DFT results

Formula; Symmetry; Theory; Volume [Å³ per atom]
beryllium magnesium zinc sulfide (BeMg2ZnS4); C2, #5; HSE06; 20